First-principles data

Formula  Space group  System  Method  Remark  Result
ordered CdSe₀.₇₅Te₀.₂₅  No. 25  -  DFT-LDA  -  computed bandgap energy 0.2 eV
ScNbInC  P63mc  neutral Nb vacancy, 32-atom cell, from the pure elements  DFT (PBE)  -  E_f 4.7 eV
Hf3ZrO8  I-42m  neutral Zr interstitial, 24-atom cell  PBE0  -  computed largest E_g near the Fermi energy 2.743 eV; computed energy gap between occupied and unoccupied states 1.953 eV
ordered CdSe₀.₅Te₀.₅  No. 156  (112̄0) face, film 6.7 angstroms in thickness  HSE06@PBE  -  computed direct band gap 2.431 eV
NaBi  P4/mmm  Ge substituting for Bi, 1 in 16  PET-MAD-S 1.6 (machine-learned potential)  -  substitution energy E_sub 0.7 eV
ordered Ta₀.₂₅Nb₀.₇₅N  No. 5  -  SevenNet-0 (machine-learned potential)  -  atomic volume 11 Å³ per atom
Li₂NbBiO₆  No. 148  (112̄0) face, film 5.3 angstroms in thickness  DFT-LDA  doubtful: it includes the strain energy of another functional's geometry  specific surface energy 1.1 J m-2
MoSiC₂  No. 186  As dopant on a C site (AsC) (next to 3 Mo and 1 Si), 1 of 16 replaced  DFT (PBE)  doubtful: the average over energy may be far from the value at the Fermi level itself, and can even change the other way  density of electronic states g(E) within roughly 0.4 eV on either side of the Fermi level 0.441 states/eV per atom